c-silicon, Sb_Si–Si_i center, total spin moment of 1 μB in the 0 charge state and 0 μB in the -1 charge state; DFT (r2SCAN) (remark: it has rearranged away from the named sites; such values missed their lab check); photoluminescence linewidth at 0 K for recombination of a conduction-band electron with the defect in charge state 0: 0.06 eV; emission linewidth at 0 K for hole capture by the -1 charge state: 0.06 eV
m-hafnia, Nb_Hf–H_i center, total spin moment of 1 μB in the -1 charge state and 2 μB in the -2 charge state, with a metastable structure in the -1 charge state; DD-r2SCAN (remark: the pair isn't bound at some charges; the host also self-traps holes; such values missed their lab check); emission linewidth at 0 K for hole capture by the -2 charge state: 0.56 eV
monoclinic zirconium dioxide (P2_1/c, monoclinic), N_i defect, total spin moment of 1 μB in the 0 charge state and 0 μB in the -1 charge state, with a metastable structure in the 0 charge state; HISS (remark: one charge is never the lowest (negative U); the host also self-traps holes; such values missed their lab check); emission linewidth at 0 K for hole capture by the -1 charge state: 0.62 eV
HZO (Pc, monoclinic), Ti_Hf defect, total spin moment of 0 μB in the 0 charge state and 1 μB in the -1 charge state; DD-r2SCAN (remark: such values missed their lab check); photoluminescence linewidth at 0 K for recombination of a conduction-band electron with the defect in charge state 0: 0.59 eV
C (Fd-3m), O on C's site, net spin 0 μB at charge 0 and 1 μB at charge -1; HISS (remark: the spin is unsure; may be a broken-symmetry spin state; such values missed their lab check); photoluminescence linewidth at 0 K for recombination of a conduction-band electron with the defect in charge state 0: 0.26 eV; emission linewidth at 0 K for hole capture by the -1 charge state: 0.33 eV
beta-Si3N4 (P63/m), C on Si's site next to Hf on Si's site, net spin 0 μB at charge 0 and 1 μB at charge -1; hybrid DFT (HSE06) (remark: such values missed their lab check); photoluminescence linewidth at 0 K for recombination of a conduction-band electron with the defect in charge state 0: 0.50 eV; emission linewidth at 0 K for hole capture by the -1 charge state: 0.64 eV
4H-SiC (P63mc), Ti on Si's site next to a vacancy of Si, on the hexagonal site of Si and the quasi-cubic site of Si, net spin 2 μB at charge -2 and 1 μB at charge -3; DD-r2SCAN (remark: such values missed their lab check); emission linewidth at 0 K for hole capture by the -3 charge state: 0.38 eV
wurtzite AlN (P63mc), Ti on Al's site next to interstitial H, net spin 0 μB at charge 0 and 1 μB at charge -1; DFT (r2SCAN) (remark: such values missed their lab check); emission linewidth at 0 K for hole capture by the -1 charge state: 0.58 eV
3C-gallium(III) phosphide, V_P defect, total spin moment of 0 μB in the -1 charge state and 1 μB in the -2 charge state; hybrid DFT (HSE06) (remark: one charge is never the lowest (negative U); such values missed their lab check); emission linewidth at 0 K for hole capture by the -2 charge state: 0.18 eV